Simulation summary

* bare Cu(111) versus amorphous SiO2 with 4.1 F per nm², initial uptake of HfCl4 with no inhibitor, precursor at 10 Pa: transition-state theory on optB88-vdW//r²SCAN+rVV10 (no better than guessing on published processes) (remark: r2SCAN+rVV10 missed its lab check on sticking probabilities; first steps on ideal surfaces, not a film's selectivity; one patch of a glass that a learned potential made; the limits are for a further step that takes 1 s or no time; the slab has a lower form; this approach missed its lab check on selectivity) lower limit of log10 of the uptake rate on Cu(111) over that on fluorinated SiO2 (150 °C) 0.8, lower limit of log10 of the uptake rate on Cu(111) over that on fluorinated SiO2 (250 °C) -1.6, lower limit of log10 of the uptake rate on Cu(111) over that on fluorinated SiO2 (350 °C) -3.2, upper limit of log10 of the uptake rate on Cu(111) over that on fluorinated SiO2 (150 °C) 11.6, upper limit of log10 of the uptake rate on Cu(111) over that on fluorinated SiO2 (250 °C) 11.4, upper limit of log10 of the uptake rate on Cu(111) over that on fluorinated SiO2 (350 °C) 12.3